First-principles data

Q: What does LDA give for WV$_{3}$C$_{4}$ in Pmm2, No. 25?
A: The energy of formation is -0.14 eV per atom.

Q: What does r²SCAN give for ScAlGe in I4/mmm, No. 139?
A: The volume is 17.9 Å³ per atom.

Q: What does r²SCAN give for CsLaO$_{2}$ in P6$_{3}$/mmc, No. 194?
A: The volume is 21.2 Å³ per atom.

Task: estimate the r²SCAN result for B2 RhGa in Pm-3m.
Answer: resistivity at 300 K 12.2 μΩ cm